Task: estimate the B3LYP-D4/C-PCM with 12 explicit outer waters result for [In(C$_2$O$_4$)(H$_2$O)$_4$]⁺(aq) (octahedral, singlet, ligand bound by 2 carboxyl O; ligand, in any protonation state: oxalate).
Answer: mean In–O_carboxyl distance 2.183 Å, mean In–O(water) bond distance 2.195 Å, number of hydrogen bonds donated to outer-sphere water molecules 8 and n$_{HB}$ accepted from outer-shell waters 5